According to mBEEF, LiMg2Ni3H9 [P-3m1] (remark: doubtful: it includes the strain energy of another functional's geometry) has an alloy formation enthalpy from the Pm-3m parent compounds LiNiH3 and MgNiH3 of -20.33 meV/atom.
According to HSE06, Li2MgNi3H9 [P-3m1] (remark: doubtful: it includes the strain energy of another functional's geometry) has an alloy formation enthalpy from the Pm-3m parent compounds LiNiH3 and MgNiH3 of -20.18 meV/atom.